DFT results

[r²SCAN] gallium monoarsenide (space group F-43m), Ni_i at the 30° As-core Shockley partial, Burgers vector 1/6⟨112⟩, line along ⟨110⟩, glide plane (111), core structure: glide set, with its core atoms paired along the line, one defect per 16.0 Å of line (remark: this method missed its lab check in Si; includes the potential of a charged line, which depends on the cell): binding energy to the dislocation (positive = attractive) at a Fermi level 0.1 eV above the VBM = 0.58 eV, binding energy to the dislocation (positive = attractive) at a Fermi level 0.65 eV above the VBM = 1.08 eV